{"compound": "a-InGaZnO (In:Ga:Zn = 1:1:2)", "system": "Ga atom (bonded to 4 O; 2.37 Å from the defect) at interstitial H (charge -1; as a hydroxyl; nearest metals Ga at 2.4 Å, In at 2.7 Å, In at 2.8 Å, Zn at 3.0 Å and In at 3.0 Å)", "method": "HSE06 on r2SCAN geometries", "remark": "such values missed their lab check; a learned potential made the glass; it may ionize in a larger cell; metals trap two of the electrons, and in HSE06 such forms are almost never as stable as charge +1; includes a lasting rearrangement of the glass", "quadrupole coupling C_Q of ⁷¹Ga [MHz]": -17.6}
{"compound": "polar orthorhombic (Pca21) ZrO2 with Sr on 3.12% of the cation sites and compensating vacancies on 1.56% of the O sites", "system": "cell relaxed to zero stress, single Zr31SrO63 SQS, all units switched together through Pbcm, oxygen penetrating the cation planes", "method": "HSE06 on r2SCAN+rVV10 geometries", "computed band gap (at the transition state) [eV]": 4.82}
{"compound": "Si substituting for Ni at the coincidence interface of Si-terminated NiSi2(111) with Si-terminated 3C-SiC(111)", "system": "SiC strained 2.9% and 2.9% to fit a 9:13 surface-cell match at 13.9°, antisite density one per 1.13 nm²", "method": "PBEsol", "remark": "the same calculation in r2SCAN missed its lab check; an idealized interface, with no sites tried inside the SiC; the conductor would break within itself first; includes a transfer of charge that parted faces wouldn't have", "Rice-Wang change in the work of separation per antisite atom (negative if embrittling) (antisite atom on the SiC fracture surface) [eV]": -1.36}
{"compound": "otherwise H-covered Si(001)-2×1", "system": "reaction Ga(C2H5)3(g) → Ga(C2H5)2* + C2H5* (dissociative adsorption) at the two atoms of one dimer (bare Si and bare Si), 2.36 nm² cell", "method": "r2SCAN+rVV10", "remark": "this method missed its lab check on barriers; no saddle was found; the barrier from the intact adsorbed state is unknown", "activation barrier (from the start of the path) [eV]": 0.00}
{"compound": "a-InGaZnO (In:Ga:Zn = 1:1:4)", "system": "Zn atom (bonded to 4 O; 3.31 Å from the defect) at interstitial H (charge +1; as a hydroxyl; nearest metals Zn at 2.5 Å, Zn at 2.5 Å, Zn at 2.6 Å, Zn at 2.7 Å and Ga at 3.2 Å)", "method": "r2SCAN", "remark": "not checked against measurements; a learned potential made the glass; without the cell's charged background, about 0.2 eV higher per unit of positive charge; with the core hole its sign may differ", "initial-state Zn 1s binding-energy shift (relative to its element's mean in the defect-free film) [eV]": -0.02, "initial-state Zn 1s binding-energy shift (relative to the same atom without the defect) [eV]": 0.08}
{"compound": "pair of identically oriented InSe monolayers stacked as AbbA BccB", "system": "layers pressed together at 4 GPa, registry given from bottom to top, anions as capital letters", "method": "HSE06 on r2SCAN+rVV10 geometries", "remark": "not checked against measurements", "mean electrostatic potential at the upper layer's atoms minus the lower's [mV]": -0.7}
{"compound": "O-vacancy defect near the interface between Al2O3 and Al0.25Ga0.75N(0001)", "system": "amorphous Al2O3 side of interface 1, 0.8 Å in, Al0.25Ga0.75N Ga face (0001), bonded to 2 Al + 1 Ga", "method": "HSE06", "remark": "one site in one model; shallow levels aren't counted; a nearby site is lower; a lower state of another sort isn't counted; a lower structure may be missing", "stable charge with the Fermi level at the VBM of Al0.25Ga0.75N [e]": 2, "stable charge with the Fermi level at the CBM of Al0.25Ga0.75N [e]": 0.00}
{"compound": "Pd at the coincidence interface of Cu(111) with Ru(0001)", "system": "one solute atom per 0.72 nm², matched at 13:12 surface cells, rotated by 16.1°, Ru strained by -2.7% and -2.7%", "method": "PBEsol", "remark": "the same calculation in r2SCAN missed its lab check; an idealized interface, with no sites tried inside the Ru; the conductor would break within itself first", "Rice-Wang change in the work of separation per solute atom (negative if embrittling) (solute on the Cu fracture surface) [eV]": -0.17}
{"compound": "CH2CHCH/CoAl(110) with mixed Al/Co termination", "method": "rev-vdW-DF2", "shortest bond from adsorbate C to surface Co [Å]": 1.89, "shortest bond from adsorbate C to surface Al [Å]": 2.21, "longest C-H bond length within the adsorbate [Å]": 1.12, "longest C-C bond length within the adsorbate [Å]": 1.46}
{"compound": "chlorine substituting for oxygen in amorphous indium gallium zinc oxide (In:Ga:Zn = 3:1:1)", "system": "O site with Zn–O = 2.07 Å and In–O = 2.12, 2.16, 2.22 Å before defect formation", "method": "HSE06 (relaxed in HSE06)", "remark": "a learned potential made the glass; not checked against measurements; one site in one model", "reaction energy of filling the O vacancy (negative if favourable) (from ½Cl2, charge 0 when empty and +1 when filled, Fermi level at the conduction band minimum) [eV]": -1.67, "reaction energy of filling the O vacancy (negative if favourable) (from ½Cl2, charge +2 when empty and +1 when filled, Fermi level at the conduction band minimum) [eV]": -1.79}
{"compound": "wurtzite GaN co-doped with Be on 2.08% of cation sites and O on 2.08% of anion sites", "system": "zero external stress, single Ga47BeN47O SQS cell, concerted ferroelectric switching via layered hexagonal geometry", "method": "r2SCAN", "remark": "not checked against measurements", "switching barrier [meV per formula unit]": 482.1, "energy of the reversed state relative to the start, with the dopants left in place [meV per formula unit]": 0.0, "spontaneous polarization (half the charge switched along c) [μC/cm²]": 133.1}
{"compound": "ZrAl", "space_group": "Cmcm, orthorhombic", "system": "anti-site disordering, S_LRO = 0.75, versus 1 for the ordered crystal and 0 for random site occupancy", "method": "PBEsol", "remark": "a cell changed shape, which a film might not allow", "shortest distance from Al to the nearest Al [Å]": 2.56, "shortest distance from Al to the nearest Zr [Å]": 2.74, "shortest distance from Zr to the nearest Zr [Å]": 2.77}
{"compound": "alpha-quartz SiO2", "system": "O monovacancy adjacent to Sn incorporated on the Si sublattice (V_O–Sn_Si), N↑ − N↓ equivalent to 0 μB at q = 0 and 1 μB at q = -1", "method": "r2SCAN", "remark": "from an extrapolated curve; such values missed their lab check", "relaxation energy (charge -1, from the geometry of charge 0) [eV]": 1.66, "Huang Rhys factor (charge -1, from the geometry of charge 0)": 66}
{"compound": "adsorbed Cl atom on the bare (110) surface of tungsten", "system": "θ = 0.88 nm⁻²", "method": "rev-vdW-DF2", "shortest bond from adsorbate Cl to surface W [Å]": 2.48}
{"compound": "adsorbate-free Si0.5Ge0.5(001)-(2×1) with its in-plane lattice constrained to that of Si (−2.0%)", "system": "reaction BH3(g) → BH2* + H* (dissociative adsorption) at the two atoms of one dimer (bare Si and bare Si), in-plane supercell area 2.36 nm²", "method": "rev-vdW-DF2//r2SCAN+rVV10", "remark": "not checked against measurements; one random arrangement of the alloy", "adsorption energy before reaction (negative if bound) [eV]": -1.86, "reaction energy (from the separated reactants to the product) [eV]": -1.81}
{"compound": "bare Ru(0001)", "system": "reaction CoCp(CO)2 → Co(C5H5)(CO)* + CO* (CoCp(CO)2 = dicarbonyl(cyclopentadienyl)cobalt) at a full inhibitor layer of aniline (bound by aniline → C6H6N* + ½ H2; 1.9 per nm²), 1.57 nm² cell, gas at 10 Pa", "method": "transition-state theory on r2SCAN+rVV10", "remark": "not checked against measurements; the product can fall back, so it assumes a further step that takes 1 s; with estimated vibrations", "log10 of the net rate per site in s⁻¹, ignoring competing reactions (150 °C)": 4.2, "log10 of the net rate per site in s⁻¹, ignoring competing reactions (250 °C)": 3.8, "log10 of the net rate per site in s⁻¹, ignoring competing reactions (350 °C)": 3.3}
{"compound": "CHC(O)O adsorbed on the Cu (111) facet", "method": "RPBE//rev-vdW-DF2", "remark": "the same calculation in rev-vdW-DF2 missed its lab check", "formation energy (against CH4(g), H2O(g) and H2(g)) [eV]": 5.38}
{"compound": "one Y atom on unsupported monolayer h-BN with one missing B atom", "method": "RPBE on r2SCAN+rVV10 geometries", "remark": "not checked against measurements; leaving the opening costs more", "barrier to pass through the sheet from where it lands [eV]": 3.25}
{"compound": "the reaction SiH3F* → SiH3* + F* on Si-terminated MnP-type RhSi(011) (axes b < a < c)", "method": "harmonic transition-state theory on r2SCAN+rVV10//rev-vdW-DF2", "remark": "the same calculation in rev-vdW-DF2 missed its lab check on barriers; only an estimate, as no saddle converged", "log10 of the forward rate constant in s⁻¹ (200 °C)": 10.1, "log10 of the forward rate constant in s⁻¹ (300 °C)": 10.6, "log10 of the forward rate constant in s⁻¹ (400 °C)": 11.0, "log10 of the backward rate constant in s⁻¹ (300 °C, per site at unit coverages)": 2.1, "log10 of the reaction probability per collision from the gas (300 °C)": 0.0}
{"compound": "gaseous MoCl3(OiPr)", "system": "name: trichloro(isopropoxo)molybdenum", "method": "ωB97X-D3(BJ)", "largest Cl-Mo-O angle [degrees]": 116}
{"compound": "gas-phase dissociative electron attachment e⁻ + Si(O)MeCl → Si(O)Me + Cl⁻", "method": "ωB97M-V//ωB97X-D3(BJ)", "remark": "not checked against measurements", "thermochemical threshold energy at 0 K [eV]": 1.02}
{"compound": "two-atom system of uncharged Ta and Au in free space", "system": "lowest electronic state found, head-on collision, vs. center-of-mass energy", "method": "scalar-relativistic PBE0", "remark": "not checked against measurements; lacks spin-orbit coupling, which matters here", "distance of closest approach (at 1 eV) [Å]": 1.968, "distance of closest approach (at 3 eV) [Å]": 1.881, "distance of closest approach (at 10 eV) [Å]": 1.707, "distance of closest approach (at 30 eV) [Å]": 1.492, "distance of closest approach (at 100 eV) [Å]": 1.235, "distance of closest approach (at 300 eV) [Å]": 1.003}
{"compound": "hydroxyl-covered (0001) face of alpha-Al2O3 bearing 15.3 bridged OH groups per square nanometre", "system": "C atom (in a molecule with no bond to the surface; bonded to 3 H and C) of intact adsorbed acetic acid, θ = 0.73 nm⁻²", "method": "HSE06 ΔSCF on r2SCAN+rVV10 geometries", "core-level C 1s binding energy (from the vacuum level of the adsorbate-free surface, calibrated to one measured line) [eV]": 290.45}
{"compound": "wurtzite ZnO", "space_group": "P63mc", "system": "Cr on Zn's site", "method": "DD-RSH-CAM", "remark": "this method missed its lab check on levels", "zero phonon line (electron capture at charge +2) [eV]": 2.08, "relaxation energy (electron capture at charge +2) [eV]": 1.49, "mean phonon energy (electron capture at charge +2) [meV]": 86, "lower bound on the Huang Rhys factor (electron capture at charge +2)": 17.4, "classical barrier to nonradiative capture (electron capture at charge +2) [eV]": 0.06}